DFT results

At the PBEsol level, CaPbSnHfO6 [Pmm2] shows an electron effective mass m* of 0.63 mₑ.
At the LDA level, K4Mg4SbAs3 [I4mm] shows an electron effective mass m* of 0.14 mₑ.
According to rev-vdW-DF2, orthorhombic SnGePI [Pmn2_1] has an electron effective mass m* of 0.26 mₑ.
According to rSCAN, rhombohedral ordered AlP0.6As0.4 [R3m] has an electron effective mass m* of 0.33 mₑ.